We ran r2SCAN+rVV10 with HSE06 band edges on a Te-site vacancy in Ba2Ge2Te5 in Pna21 (4a (0.08, 0.7, 0.55)) (remark: further charges may be stable; From another starting structure this defect rearranged the whole cell, so a lower form exists, its energies are upper limits, and its levels may be wrong) and found that its (2+/0) transition level above the valence band is 0.42 eV and its (2+/0) transition level below the conduction band is 0.93 eV.